DFT results

Q: What does r²SCAN give for NiMg2Ge2 (C2/m, #12)?
A: The theoretical density is 5.00 g cm⁻³, the energy relative to the most stable decomposition products is 37 meV atom⁻¹, the E_coh is 3.45 eV/atom and the electronic DOS g(E_F) is 0.31 per eV per atom.